Calculated properties

Calculations on a surface Ti atom (bonded to 5 O, and to N of the adsorbate; 0.7 Å below the adsorbate-free surface's top heavy atom) beside the adsorbed product of the step SiH3(NiPr2) → SiH3* + NiPr2* on bare rutile-phase TiO₂ (110) substrate (coverage = 0.87/nm2) with PBEsol ΔSCF on r²SCAN+rVV10 geometries (remark: its lab check passed, but had no case like this; the product may have lower forms; less sure for a transition metal in a compound) yield a titanium 2p3/2 core-electron binding energy shift (ΔCEBE) from the same level in the substrate of -0.52 eV.
With rev-vdW-DF2, we obtain for the reaction Ni(CO)4* → Ni(CO)3* + CO* on Si-terminated NiSi2(111) precovered with 5.2 H per nm² (1.15 nm² cell) a length of the breaking Ni-C bond in the transition state of 2.24 Å, an imaginary frequency of the transition state (magnitude, rigid slab) of 89 cm-1, a net Bader charge on the adsorbate in the activated complex of -1.04 e and a change in forward activation energy on including zero-point energy of -0.05 eV.
With r²SCAN on HSE06 geometries, we obtain for Ca on Ga's site next to F on O's site in beta-Ga2O3 (C2/m) (charge +1, spin 1/2, on the O site with 3 Ga at a mean 1.91 Å and the Ga site with 6 O at a mean 2.00 Å, about C1 symmetry, nucleus: Ga with 6 O at 1.94 to 2.08 Å, 4.4 Å from the atom with the most spin) (remark: the isotropic part lacks core polarization; in a test radical the isotropic part was over 25% off the all-electron value) a Fermi contact term for ⁶⁹Ga of -15.3 MHz and a b(⁶⁹Ga) (axial hf term, A∥ = a + 2b) of 0.85 MHz.
Calculations on a vacancy of B next to interstitial H in BN (F-43m) (charge 0, spin 1, about C3v symmetry, nucleus: N with 3 B at 1.51 to 1.53 Å, with the most spin, mean of 3 alike) with PBEsol on HSE06 geometries yield an isotropic hyperfine parameter A_iso of ¹⁴N of 14.7 MHz, a nitrogen-14 anisotropic hyperfine parameter (A∥ − a)/2 of 11.6 MHz, an e²Qq/h (¹⁴N) of 1.07 MHz and a ∫(ρ↑ − ρ↓) dV over the atom's Voronoi cell of 0.438 electrons.
With r²SCAN ΔSCF on r²SCAN+rVV10 geometries, we obtain for a surface Cu atom (bonded to 8 Cu, and to Ge of the adsorbate; level with the adsorbate-free surface's top heavy atom) beside reacted GeH4 (split into GeH3 (on Cu) and H (on Cu)) on bare Cu(100) (coverage 0.99 per nm²) (remark: its lab check passed, but had no case like this; other products may be lower) a Cu 2p3/2 core-level binding energy (CLBE, Fermi-level reference, aligned to one measured peak) of 932.72 eV, a copper 2p3/2 core-electron binding energy shift (ΔCEBE) from the same level in the substrate of -0.09 eV, a Cu 2p3/2 BE shift from the substrate line (initial-state part only) of -0.25 eV and a final-state term of ΔE_B(Cu 2p3/2) relative to the substrate peak of 0.16 eV.
Calculations on gaseous YCl3(OH2) (name: aquatrichloroyttrium) with G0W0@ωB97X-D3(BJ)//ωB97X-D3(BJ) (remark: not checked against measurements) yield an IE of occupied level 7, numbered from the top with degenerate levels merged of 21.8 eV, an IE of occupied level 8, numbered from the top with degenerate levels merged of 23.7 eV, an IE of occupied level 9, numbered from the top with degenerate levels merged of 33.5 eV, an IE of occupied level 10, numbered from the top with degenerate levels merged of 33.5 eV and an IE of occupied level 11, numbered from the top with degenerate levels merged of 35.4 eV.
Calculations on an O atom (bonded to 2 Ga and 1 Zn; 2.90 Å from the defect) at an O vacancy (charge 0; the missing O was bonded to 2 Ga and 1 Zn; nearest metals Ga at 1.5 Å, Ga at 1.5 Å, Zn at 2.0 Å, Ga at 2.9 Å and Zn at 3.5 Å) in amorphous In-Ga-Zn oxide (In:Ga:Zn = 1:3:2) with HSE06 on r²SCAN geometries (remark: such values missed their lab check; a learned potential made the glass) yield a ¹⁷O NMR quadrupolar coupling parameter C_Q of 5.69 MHz.
With optB88-vdW//rev-vdW-DF2, we obtain for the elementary step *SiHBr₃ → *SiBr₃ + *H on the Si/Ti-terminated (131) facet of TiSi₂ (C54 structure, a < b < c) (remark: not checked against measurements) a reaction energy relative to isolated adsorbed species, without coadsorbate interactions of -1.37 eV.